Computed values

When Cl substituting for Ni at the Σ5 (310)[001] symmetric tilt grain boundary in fluorite NiSi2 (one solute atom per 0.92 nm²) is calculated with DFT-PBEsol (remark: not checked against measurements; the solute relaxes over 1 Å off that site), the solute segregation energy to the energetically preferred site from a substitutional site in bulk NiSi₂ (negative if bound) is -2.98 eV.